At the r²SCAN+rVV10 level, the polar Pca2₁ phase of ZrO2 with 6.25 cat.% Ti ((111) film, εxx = εyy = +1%, single SQS cell (Zr30Ti2O64)) shows a mean Ti charge state from Bader partitioning, positive for electron loss of 2.35 e, a mean Zr charge state from Bader partitioning, positive for electron loss of 2.69 e and a mean O charge state from Bader partitioning, positive for electron loss of -1.33 e.
At the B2GP-PLYP-D3(BJ)//ωB97X-D3(BJ) level, the gas-phase ion-pair formation e⁻ + FeCp2 → FeCp⁺ + Cp⁻ + e⁻ (remark: not checked against measurements) shows a thermodynamic threshold energy at 0 K of 9.58 eV.
At the r²SCAN level, the Pd_Si–H_i pair in diamond cubic Si (charge 0, C1 symmetry, atom: the defect's H, with 1 Pd and 1 Si as neighbours) shows a Pd–H–Si bond angle of 92 deg.
At the HSE level, H interstitial in amorphous In-Sn-Zn-O (In:Sn:Zn = 3:1:2) (EF at CBM, ½H2 as reference state, 145-atom structure no. 1) (remark: a learned potential made the glass; not checked against measurements) shows a site-minimum formation energy, charge +1 of -1.27 eV and a lowest formation energy over sites at charge -1, considering only hydride configurations at -1 of 1.14 eV.
At the r²SCAN level, interstitial H in amorphous In-Ga-Zn oxide (In:Ga:Zn = 1:1:4) (charge +1, as a hydroxyl whose O is bonded to Zn at 1.99 Å, Zn at 2.04 Å, Zn at 2.14 Å, with the next O 1.9 Å from H) (remark: a learned potential made the glass; this method's wavenumbers just missed their lab check) shows a ν_O-H (harmonic) of 3359 cm-1, an O-H bond length of 0.984 Å and a net charge on H by Bader partitioning of 0.60 e.
At the DD-RSH-CAM level, a Ti_Cd center in wurtzite CdS in P63mc (remark: this method missed its lab check on levels) shows a ZPL (e⁻ capture at q = +2) of 1.99 eV, a reorganization energy for electron capture by the q = +2 defect of 0.64 eV, a mean phonon energy ħω for electron capture at q = +2 of 44 meV, a Huang–Rhys factor (lower bound) for electron capture in the +2 charge state of 14.6, a classical barrier for nonradiative electron capture in the +2 charge state of 0.72 eV and a photoluminescence peak energy for radiative recombination of a conduction-band electron with the defect in charge state +2 of 1.35 eV.
According to GGA-PBEsol, a Ge_Si center in ZrSi2 in Cmcm (4c Si position, closest atom Si at 2.39 Å) (remark: not checked against measurements) has a relative formation energy of Ge (most stable site = 0) under extreme Zr-rich conditions, at which a native defect forms at no energy cost of 0.07 eV, a relative formation energy of Ge (most stable site = 0) under extreme Si-rich conditions, at which a native defect forms at no energy cost of 0.14 eV and a formation energy above that of the most favorable Ge site, for chemical potentials at the middle of their allowed range of 0.07 eV.
At the optB88-vdW//rev-vdW-DF2 level, the CH2N adsorbate on Ru(10-11) (remark: the same calculation in rev-vdW-DF2 missed its lab check) shows a formation energy relative to CH4(g), NH3(g) and H2(g) of 0.38 eV.
According to r²SCAN + transition-state theory, vacant O site in amorphous Ga–Zn oxide (Ga:Zn = 1:2) (average over samples) (remark: a learned potential made the glass; not checked against measurements) has a log10 of the defect diffusion coefficient in cm²/s at 100 °C, with the Fermi level at the CBM and trapping at charge 0 of -21.4, a log10 of the defect diffusion coefficient in cm²/s at 200 °C, with the Fermi level at the CBM and trapping at charge 0 of -17.0, a log10 of the defect diffusion coefficient in cm²/s at 300 °C, with the Fermi level at the CBM and trapping at charge 0 of -14.2 and a log10 of the defect diffusion coefficient in cm²/s at 400 °C, with the Fermi level at the CBM and trapping at charge 0 of -12.2.
According to ωB97M-V//ωB97X-D3(BJ), the F⁻ + CHI dissociation channel of isolated CHFI⁻ (remark: not checked against measurements; a ground state's spin is unsure) has an energy of dissociation at 0 K of 3.10 eV.
At the PBEsol (partly with r²SCAN force constants) + T-matrix and Boltzmann transport level, an As_N center in wurtzite AlN (defect charge q = 0, n_def = 1 × 10^20 cm^-3, orientation-averaged) (remark: the same calculation in r2SCAN missed its lab check) shows a κ_lat at 300 K with boundary scattering (L = 20 nm) of 26.6 W m⁻¹ K⁻¹, a κ_lat at 300 K with boundary scattering (L = 100 nm) of 51.9 W m⁻¹ K⁻¹ and a κ_lat at 300 K with boundary scattering (L = 1000 nm) of 79.4 W m⁻¹ K⁻¹.
At the rev-vdW-DF2//r²SCAN+rVV10 level, the reaction H* + H* → H2(g) (recombinative desorption) at neighbouring atoms of two dimers in one row (Si-H and Si-H) on Si0.75Ge0.25(001)-2×1:H (2.41 nm² surface cell) (remark: not checked against measurements; one random arrangement of the alloy) shows a reaction energy with products at infinite separation of 2.25 eV, a pre-desorption reaction energy (to adsorbed products) of 2.17 eV and an energy cost of desorbing the gaseous product from the surface of 0.08 eV.